Simulation summary

According to r2SCAN+rVV10 with HSE06 band edges, a RhSi (100) [P2_13]/ZrSiO4 (110) [I4_1/amd] Schottky contact (remark: this method failed a lab check: a barrier's change between two metals on one substrate) has a barrier height ΦBn of 1.60 eV and a barrier height ΦBp of 4.89 eV.
At the r2SCAN+rVV10 with HSE06 band edges level, Pnnm NiSb2(010) on Ia-3 Pr2O3(110) (remark: this method failed a lab check: a barrier's change between two metals on one substrate; 4f levels left out) shows a barrier height ΦBn of 2.79 eV and a barrier height ΦBp of 2.26 eV.
At the r2SCAN+rVV10 with HSE06 band edges level, a Nb4N5 (001) [I4/m]/HgCdTe2 (100) [P-4m2] [zincblende (110)] Schottky contact (remark: this method failed a lab check: a barrier's change between two metals on one substrate) shows a barrier height ΦBn of -0.21 eV and a barrier height ΦBp of 0.64 eV.
At the r2SCAN+rVV10 with HSE06 band edges level, a Ba3SnO (111) [Pm-3m]/CaF2 (111) [Fm-3m] Schottky contact (remark: this method failed a lab check: a barrier's change between two metals on one substrate) shows a barrier height ΦBn of 2.91 eV and a barrier height ΦBp of 6.58 eV.
According to r2SCAN with HSE06 band edges, F-terminated diamond (001) with a NbGa3 overlayer (remark: this method failed its lab check) has a barrier height ΦBn of 1.51 eV and a barrier height ΦBp of 3.79 eV.
According to r2SCAN with hybrid band edges, amorphous Sm0.8Nb0.2O1.7 on GaN (remark: a learned potential made the glass; this method failed a lab check: barrier for electrons; 4f levels left out) has an electron barrier height of 1.048 eV.
According to r²SCAN, Sn in place of Ge at the interface of NiGe(010) on Ge(001) (1.55×10¹⁴ per cm²) (remark: the Fermi level reaches a band edge; an idealized interface; this method failed its lab check) has a Schottky barrier height for electrons, φBn of 0.33 eV and a Schottky barrier height to p-type material, φBp of 0.03 eV.
According to r2SCAN+rVV10 with HSE06 band edges, a NbP (101) [I4_1md]/Ta3N5 (001) [Cmcm] Schottky contact (remark: this method failed a lab check: a barrier's change between two metals on one substrate) has a barrier height ΦBn of 0.07 eV and a barrier height ΦBp of 2.16 eV.
According to r2SCAN+rVV10 with HSE06 band edges, P4/nmm ZrSiS(001) on P4/nmm LaOCl(001) (remark: this method failed a lab check: a barrier's change between two metals on one substrate) has a barrier height ΦBn of 2.49 eV and a barrier height ΦBp of 3.11 eV.
According to r2SCAN+rVV10 with HSE06 band edges, Pb (111)/MgF2 (110) has a barrier height ΦBn of 2.28 eV.
At the r2SCAN+rVV10 with HSE06 band edges level, a Pt2Si (100) [I4/mmm]/NbRuSb (100) [F-43m] Schottky contact (remark: this method failed a lab check: a barrier's change between two metals on one substrate) shows a barrier height ΦBn of 0.21 eV and a barrier height ΦBp of 0.78 eV.
At the r2SCAN with HSE06 band edges level, Mg on GaP(001) (remark: this method failed a lab check: a barrier's change between two contacts on one III–V crystal; this method failed a lab check: a barrier's change between two nitrides or other such compounds on Si or Ge) shows a barrier height ΦBn of 0.84 eV and a barrier height ΦBp of 1.39 eV. Experiment gives Mg on GaP a Schottky barrier for electrons of 1.04 eV (298 K, chemically prepared surface, photoresponse).
At the r2SCAN+rVV10 with HSE06 band edges level, P-3m1 Ti2O(01-11) on F-43m GaP(110) (remark: this method failed a lab check: a barrier's change between two metals on one substrate) shows a barrier height ΦBn of 1.26 eV and a barrier height ΦBp of 0.95 eV.
According to r2SCAN with HSE06 band edges, SiGe (001) with a VPt overlayer (remark: this method failed its lab check) has a barrier height ΦBn of 0.78 eV and a barrier height ΦBp of 0.26 eV.
At the r2SCAN+rVV10 with HSE06 band edges level, single-layer MoSSe (Se side down) on a Ga (010) electrode (remark: this method failed a lab check: a barrier's change between two contacts, against spectra) shows a barrier height ΦBn of 0.945 eV and a barrier height ΦBp of 1.002 eV.
According to r2SCAN with HSE06 band edges, Ga on AlSb(001) (remark: this method failed a lab check: a barrier's change between two contacts on one III–V crystal; this method failed a lab check: a barrier's change between two nitrides or other such compounds on Si or Ge) has a barrier height ΦBn of 1.13 eV and a barrier height ΦBp of 0.44 eV.